Compound & Symmetry & experimental value & Functional & Remark & Result \\
\hline
orthorhombic EuDy$_2$S$_4$ & #62 & - & r2SCAN & 4f moments left out & magnetic moment 0.0 μB/atom \\
tetragonal CuSbCl$_4$ & #88 & - & r2SCAN & - & calculated least direct gap 1.56 eV \\
Mn2OCl2 & P-3m1 & - & r2SCAN & - & spin polarisation of a current along its best direction 0.0 %; largest altermagnetic splitting 0.00 eV; mean altermagnetic splitting 0.000 eV \\
TlYO2Br2 & P21/m & - & vdW-DF3-opt2 & - & calculated band gap 1.5 eV \\
tetragonal Tl$_3$Zn$_2$F$_7$ & #139 & - & r2SCAN & - & magnetic moment 0.0 μB/atom \\
Li3Sb & Fm-3m & band gap 1.25 eV (β) & HSE06 & - & calculated band gap 1.2 eV \\
cubic NaWO$_3$ & #204 & - & r2SCAN & - & magnetic moment 0.0 μB/atom \\
La4Pt11Au3 & R-3m & - & r2SCAN & - & magnetic moment 0.0 μB/atom \\
orthorhombic ScZrCoSi & #38 & - & r2SCAN & - & volume 17 Å³/atom \\
orthorhombic europium(II) metaborate & #41 & - & r2SCAN & - & formation energy -2.9 eV/atom \\
orthorhombic LaMoO$_3$ & #62 & - & PBE, unrelaxed & - & mean altermagnetic splitting in PBE 0.011 eV; largest altermagnetic splitting in PBE 0.10 eV; largest site moment in PBE 1.34 μB \\
monoclinic PdPoF$_4$ & #5 & - & r2SCAN+rVV10 & - & density 7.72 g/cm³; cohesive energy 3.42 eV/atom \\
tetragonal CdGa$_2$SiSb$_4$ & #121 & - & r2SCAN+rVV10 & - & density 5.45 g/cm³; energy above competing phases 45 meV/atom; cohesive energy 3.00 eV/atom \\
monoclinic Ba(OH)$_2$·H$_2$O & #6 & - & r2SCAN+rVV10 & - & volume 9 Å³/atom \\
hexagonal Ti$_3$Sn$_2$B$_4$ & #187 & - & PBE & - & magnetic moment 0.0 μB/atom \\
rhombohedral RbHgCl$_3$ & #167 & - & r2SCAN & - & density 3.44 g/cm³; energy above competing phases 89 meV/atom; cohesive energy 2.35 eV/atom \\